First-principles data

triclinic VWS2Se2 (P1, no. 1), neutral vacancy on the vanadium sublattice (next to 1 S and 5 Se), simulation box of 24 atoms / PBEsol+DMFT / largest lasting moment of a d shell in the paramagnet: 0.284 μB / largest instantaneous moment of a d shell: 1.823 μB
CaRh2Al2 (P4/nmm), (100) surface, 4.3 Å film / PBEsol+DMFT / largest lasting moment of a d shell in the paramagnet: 0.047 μB / largest instantaneous moment of a d shell: 1.093 μB / mass enhancement of the quasiparticles: 1.060